Simulation summary

Ti3Pd2 [I4/mmm] | revTPSS | density of electronic states g(E) within roughly 0.2 eV on either side of the Fermi level 1.143 states/eV per atom